Simulation summary

According to LDA, PbZrBa₂O₆ in No. 123 has a calculated bandgap of 1.10 eV.
According to MACE-MPA-0 (machine-learned potential), Cu₂AuSbO₄ in No. 10 has an atomic volume of 13.8 Å³/atom.